Calculated properties

compound  method  E(triplet) − E(ground state) [eV]
C_B(-1,0) C_B(1,1) C_N(0,0) C_N(1,0) defect in hBN under (−1, −1)% strain  ΔSCF with r²SCAN  1.72